{"compound": "Al₂Sc₂GaYN₆", "space_group": "C2", "method": "DFT-LDA", "remark": "doubtful: it includes the strain energy of another functional's geometry", "E_mix (ref. YScAlN₃ and GaScAlN₃, both Imm2) [meV/atom]": 9.425}